Calculated properties

Pd3Ge (I4/mcm), (101) surface
functional: RPBE
E_vac − E_F: 4.65 eV